Computed values

When an In atom (bonded to 5 O; to 6 O without the defect; 2.14 Å from the defect) at an O vacancy (charge 0; the missing O was bonded to 3 In; nearest metals In at 1.9 Å, In at 2.0 Å, In at 2.1 Å, Zn at 2.9 Å and Ga at 3.4 Å) in amorphous InGaZnO4 (cooled at 3 K/ps) is calculated with LAK on r2SCAN geometries (remark: such values missed their lab check, which had only other elements; a learned potential made the glass), the ¹¹⁵In NQCC (C_Q) is -201 MHz.